DD-PBE0 on HSE06 geometries gives the Mg_Ga–H_i pair in zinc-blende gallium(III) arsenide [F-43m, No. 216] (charge -1, spin 1/2, about Cs symmetry, nucleus: As with 4 Ga at 2.44 to 2.46 Å, 5.73 Å from the atom with the most spin) (remark: this charge is never the stable one; not fully relaxed) a quadrupole coupling eQVzz/h of ⁷⁵As of -7.33 MHz and a net spin on the atom (in its Voronoi cell) of 0.061 electrons.